1. thermal ALD of Ru on Ru(0001) from Ru(C6H6)(tmm), then HI, then H2, doses: 10 Pa for 2 s then 100 Pa for 10 s then 100 Pa for 10 s, with 5 s purges, tmm: trimethylenemethane: a mean-field microkinetic model on RPBE//rev-vdW-DF2 (worse than guessing on published processes) (remark: this model missed its lab check; the model has no sink for the precursor's carbon, so any that stays limits growth; no growth of Ru; that may be false, as this functional puts deposition too far uphill) net Ru growth per cycle (100 °C) 0.00 atoms/nm², net Ru growth per cycle (200 °C) 0.00 atoms/nm², net Ru growth per cycle (300 °C) 0.00 atoms/nm², net Ru growth per cycle (400 °C) 0.00 atoms/nm²